* Zr2Rh3Si4 (Cmce): the RPA on a reaction (on r²SCAN's orbitals) RPA energy released on N2 uptake 3.80 eV per molecule
* Sr4Mg3 (I4/mmm): the RPA on a reaction (on r²SCAN's orbitals, with some energies from r²SCAN) (remark: from its rivals and with the correction of another form of a product) RPA energy released on N2 uptake 4.08 eV per molecule
* MnCoAs (P4/nmm), reaction: uptake_N2: the RPA on a reaction (on r²SCAN's orbitals) RPA energy released on N2 uptake 0.75 eV per molecule
* La3Au4 (R-3): the RPA on a reaction (on r²SCAN's orbitals) RPA energy released on N2 uptake 3.62 eV per molecule